- reaction Ir(acac)(CO)2(g) → Ir(s) + 3/2 C2H4(g) + 4 CO(g) + 1/2 H2(g), acac: acetylacetonate: r²SCAN+rVV10//rev-vdW-DF2 (remark: this method missed its lab check, putting depositions too far uphill) electronic reaction energy 5.20 eV, reaction free energy with each gas at 1 bar (200 °C) 1.13 eV, reaction free energy with each gas at 1 bar (300 °C) 0.39 eV, reaction free energy with each gas at 1 bar (400 °C) -0.36 eV
- Gd-doped monoclinic Hf0.25Zr0.75O2 (P21/c) with Gd on 12.5% of cation sites and charge-compensating vacancies on 3.12% of O sites, zero pressure, one Zr21Hf7Gd4O62 SQS: r²SCAN+rVV10 effective coordination number of Gd 6.7, mean bond length of Gd 2.311 Å, effective coordination number of Zr 6.5, mean bond length of Zr 2.136 Å, effective coordination number of Hf 6.5, mean bond length of Hf 2.122 Å